Computed values

Q: What does DFT-r2SCAN give for B migration by the interstitial mechanism in TiSi2 (space group Fddd) (at the highest saddle for diffusion in three dimensions, B next to 4 Si and 1 Ti, host Si displaced off the lattice sites)?
A: The shortest boron-silicon distance is 1.91 Å, the shortest boron-titanium distance is 2.12 Å, the off-centre distance of boron from the closest ideal silicon site (vacated) is 1.15 Å and the jump length of B is 2.42 Å.